Calculated properties

Q: What does r2SCAN+rVV10 give for hexagonal BaK₂ in P6₃/mmc (remark: the magnetic order is undecided)?
A: The maximum magnetic moment on an individual atom is 0.04 Bohr magnetons, the μ0M is 0.01 T and the Fermi-level spin polarization magnitude is 10 %.

Q: What does r2SCAN, against HSE06's band edges give for boron at the silicon position in triclinic Al₃Ga₈Ca₁₂Si₁₂AsN₃₆ in P1?
A: The donor ionization energy is 1.51 eV, the ionization energy of the deepest defect level, measured from the nearer band edge is 1.39 eV and the acceptor level above the VBM is 1.39 eV.

Task: estimate the DFT (r2SCAN) result for orthorhombic ThMgN₂ in Imma.
Answer: computed Eg^dir 1.56 eV

Q: What does r2SCAN+rVV10 give for a (010)-oriented monoclinic AlMg₂Cs₂SbTe₃ surface in Cm?
A: The depth of the valence band maximum below the vacuum level in semilocal DFT is 2.32 eV and the semilocal EA is 0.33 eV.